Pb<sub>4</sub>Zn<sub>3</sub>SnSe<sub>4</sub>Te<sub>4</sub> (C2/m) was studied in r2SCAN (remark: doubtful: the cell and its end members may not have kept one structure), where its mixing energy relative to PbSnSeTe and PbZnSeTe in the P2/m structure equals 19.41 meV per atom.